1. CaAuInGa [Cmc21], (010) surface, 15.8 Å film: r²SCAN surface energy σ 0.70 J m-2
2. Ag2Nb2SeS5 [Cm]: r²SCAN DOS within ~0.4 eV of E_F 0.082 states/eV per atom, AgNbSe3–AgNbS3 mixing energy (Cmcm endmembers as reference) 1.194 meV per atom
3. D022 VPt3(1 0 0) surface [No. 139], film thickness 7.7 Å: GGA-PBEsol work function φ 5.25 eV
4. Hf5NbRu6 [Immm], (001) surface, 13.6 Å film: HSE DOS within ~0.2 eV of E_F 0.401 states/eV per atom
5. WSiGe [No. 38]: PET-OMAD-S (machine-learned potential) formation energy -0.01 eV/atom
6. RhTaO4(0 0 1) surface [No. 13], film thickness 10.2 Å: GGA-PBEsol EA 5.61 eV
7. Pt7Ag4 [C2/m], (100) surface, 8.9 Å film: HISS calculated electronic band gap 0.00 eV
8. Lu2MnSe4 [I41/amd], Ti substituting for Lu, 1 in 8: GGA-PBEsol (remark: doubtful) net spin magnetization integrated over the cell 19.03 Bohr magnetons, maximum atom-resolved spin moment 4.213 Bohr magnetons
9. V4MnAl(1 1 0) surface [No. 123], film thickness 4.2 Å: PBEsol+DMFT largest screened d-shell local moment in the paramagnetic phase 0.565 Bohr magnetons, max. instantaneous d moment 2.078 Bohr magnetons, quasiparticle mass enhancement 1.490
10. Ta5Nb3C8 [No. 123], neutral niobium vacancy (VNb) (site 1 of 2), vs. pure elements, 32 atoms/cell: r²SCAN (remark: doubtful) defect formation enthalpy ΔH_f 3.99 eV
11. Co4Pt(1 1 0) surface [No. 87], film thickness 4.0 Å: r²SCAN (remark: doubtful: it includes the strain energy of another functional's geometry) surface energy σ 2.52 J m-2
12. BaVF6 [No. 148]: r²SCAN formation energy -3.64 eV/atom
13. Au2Sn3 [R-3c], (10-11) surface, 11.7 Å film: r²SCAN+D3(BJ) work function φ 4.48 eV
14. VIn7Se8 [No. 187], two solute atoms near each other: DFT-LDA (remark: doubtful: it includes the strain energy of another functional's geometry) E_int of the pair (< 0 for attraction) -0.246 eV
15. AgC4N3 [Ima2], Au substituting for Ag, 1 in 6: HSE06+D3(BJ) calculated largest spacing between adjacent energy levels near the Fermi level 4.123 eV, calculated gap between the highest occupied and lowest unoccupied levels 4.123 eV
16. Hf6In2N(0001) surface [No. 164], film thickness 10.2 Å: r²SCAN+SOC (remark: doubtful: it includes the strain energy of another functional's geometry) surface energy σ 1.88 J m-2
17. In2AsBi [No. 122], gallium at the indium position (GaIn), 1 of 16 replaced: PBE0 (remark: doubtful) calculated largest spacing between adjacent energy levels near the Fermi level 1.021 eV, calculated gap between the highest occupied and lowest unoccupied levels 1.021 eV
18. β-aluminium titanate, ruthenium at the aluminum position (RuAl), 1 of 12 replaced: r²SCAN (remark: doubtful: the cell isn't fully relaxed) net spin magnetization integrated over the cell 1 Bohr magnetons, maximum atom-resolved spin moment 0.669 Bohr magnetons
19. Sc4AgAl3 [No. 47], neutral aluminum-on-scandium antisite defect (AlSc) (next to 4 Ag and 4 Al), vs. pure elements, 32 atoms/cell: GGA-PBEsol defect formation enthalpy ΔH_f 0.57 eV
20. AgCuCdSnSe4 [I-4], Cl substituting for Se, 1 in 20: vdW-DF3-opt2 (remark: doubtful: it includes the strain energy of another functional's geometry) energy of substitution -0.48 eV
21. Co3Ni2Ag3 [No. 65]: N12 formation energy 0.37 eV/atom
22. GaAl4As2Sb3 [No. 119], zinc at the gallium position (ZnGa), 1 of 5 replaced: r²SCAN lattice parameter along the a axis 4.224 Å, lattice constant c 29.89 Å, average distance from the dopant site to its 4 nearest neighbors 2.509 Å, volumetric strain based on volume per atom -0.147 %
23. Y4PtCu3 [No. 25]: MACE-MPA-0 (machine-learned potential) formation energy -0.53 eV/atom
24. potassium hexafluoroiridate(V), (11-20) thin film, ca. 8 Å thick, in the ordered crystal's own setting: DFT-LDA maximum atom-resolved spin moment 1.226 Bohr magnetons